Simulation summary

RPBE//r2SCAN+rVV10 predicts that the reaction Ga(tfac)2* + F* → Ga vacancy + GaF(tfac)2(g) (tfac = trifluoroacetylacetonate) at a top Ga atom (originally bonded to 3 F and 2 O) on fluorinated (010)-oriented beta-phase Ga2O3, fluorine areal density 11.6×10¹⁴ cm⁻² (1.37 nm² cell) (remark: not checked against measurements; a state may be metastable; the surface is metastable, as it has a lower form) has an energy to desorb the etch product of -0.16 eV.